| crystal | symmetry | functional | remark | magnetic moment [μB/atom] |
|---|---|---|---|---|
| Li$_3$Pt$_4$Al | P$\bar{6}$m2 | r2SCAN | - | 0.00 |
| Ho$_2$Cu$_2$GaSi | P3m1 | r2SCAN | 4f moments left out | 0.00 |
| CsLaO$_2$ | R3m | r2SCAN | - | 0.00 |
| Au$_2$O$_3$ | Fdd2 | r2SCAN | - | 0.00 |
| LiBe$_2$F$_5$ | P2$_1$ | r2SCAN+rVV10 | - | 0.00 |
| LiW2N4H3 | Pm | vdW-DF3-opt2 | - | 0.00 |
| Th$_3$Al$_3$Si | Imm2 | PBEsol | - | 0.00 |
| Tm$_2$NiPd$_3$In$_2$ | Pn$\bar{3}$m | r2SCAN | 4f moments left out | 0.00 |
| Sc$_3$Ti$_4$Ta$_3$O$_{20}$ | Cmmm | r2SCAN | - | 0.00 |
| RbZnVO$_4$ | Pna2$_1$ | r2SCAN | - | 0.00 |
| Ba$_3$Sr$_2$Ge$_3$ | Cmcm | r2SCAN | - | 0.00 |
| LiCuThI$_6$ | P3 | vdW-DF-cx | - | 0.00 |
| Na5Ir2(HF2)F10 | P-1 | r2SCAN | - | 0.00 |
| Ca$_2$PbF$_6$ | Immm | HSE06 | - | 0.00 |
| NH4VO3 | Pbcm | r2SCAN+rVV10 | - | 0.00 |
| Zr$_2$PPo | R$\bar{3}$m | PBEsol | - | 0.00 |
| Li$_2$CaBi$_2$ | I4/mmm | r2SCAN+rVV10 | - | 0.00 |
| Cs$_2$Br$_5$F | P4mm | r2SCAN+rVV10 | - | 0.00 |
| Ac$_3$As | P$\bar{6}$m2 | r2SCAN | - | 0.00 |
| Ba2ZnGe3 | Imm2 | r2SCAN+rVV10 | - | 0.00 |
| NaPdH | P4/mmm | PBEsol | - | 0.00 |
| BaAl2O(BO3)2 | R32 | r2SCAN | - | 0.00 |
| PtAl$_5$ | I4/mcm | r2SCAN | - | 0.00 |
| Hg3Tl4Pb3 | P63mc | r2SCAN | - | 0.00 |
| Ba(N$_3$)$_2$ | R$\bar{3}$m | HSE06 | - | 0.00 |
| SrCd4 | Imma | r2SCAN | - | 0.00 |
| MgInGaO4 | R3m | r2SCAN | - | 0.00 |
| BaIn$_2$P$_2$ | P6$_3$/mmc | r2SCAN | - | 0.00 |
| GaSbO$_3$ | Pc | r2SCAN | - | 0.00 |
| CuAuH$_2$S$_2$ | Cmme | r2SCAN+D4 | - | 0.00 |
| Rb$_2$ZrBr$_2$Cl$_4$ | I4/m | r2SCAN+rVV10 | - | 0.00 |
| Ac$_2$ZnO$_4$ | P4/nmm | r2SCAN | - | 0.00 |